r²SCAN predicts that C2HfTa2 (space group R-3m, no. 166) (no spin) has a density of 14.14 g/cm³, a cohesive energy of 8.36 eV/atom and a states at Fermi level of 0.182 per eV per atom. r²SCAN predicts that Al3Ge2Sr (space group C2/m, no. 12) has a density of 3.72 g/cm³, an energy above competing phases of 150 meV/atom, a cohesive energy of 3.65 eV/atom and a states at Fermi level of 0.24 per eV per atom. r²SCAN gives O3SrZr (space group C222_1, no. 20) a density of 5.06 g/cm³, an energy above competing phases of 159 meV/atom and a cohesive energy of 6.63 eV/atom. Measurements on O3SrZr (Pnma) find a density of 5.48 g/cm³. r²SCAN gives AuGaHfO3 (space group P2_1/c, no. 14) a density of 10.21 g/cm³ and an energy above competing phases of 52 meV/atom.